Calculated properties

According to DFT (r2SCAN), GdBaO2F (Imma) has a computed band gap of 4.11 eV.
At the r²SCAN+rVV10 level, TiOF2·2H2O (P2_1) shows a density of 2.76 g/cm³, an energy above competing phases of 67 meV/atom and a cohesive energy of 4.45 eV/atom.
According to DFT (r2SCAN), the (011) surface of Bi8In3IrTa3AsO28 (P1) has a surface energy of 0.81 J/m2.
At the r²SCAN+rVV10 level, PrIF2 (P-3m1) shows an energy of formation of -3.44 eV/atom.
At the a fit to the RPA's screening (on r²SCAN's bands) level, Sr5Ca3Nb8Si4O28 (P1) shows an inverse range of the screening of 1.33 Å⁻¹.
According to r²SCAN+rVV10, α-cadmium sulfate has a net moment of 0.00 μB/atom.
At the hybrid DFT (HSE06) level, NaSn2As3 (Cmc21) shows a computed band gap of 0.93 eV.
According to r²SCAN+U, Cr8PaSn7GeAs7O48 (Cmm2) (remark: the magnetic order is undecided) has a net moment of 0.08 μB/atom.
According to r²SCAN+rVV10, Nb9Cs3Sb7 (Pmm2) (remark: the magnetic order is undecided) has a net moment of 0.03 μB/atom.
According to DFT (r2SCAN), ReMo5AsTe7 (P-1) has a bulk modulus of 38 GPa.
At the DFT (r2SCAN) level, ZnAlAsS (Cc) shows a net moment of 0.00 μB/atom.
At the DFT (r2SCAN) level, NaRu5Zn2Al2As (P4/nmm) (remark: the magnetic order is undecided) shows a net moment of 0.00 μB/atom.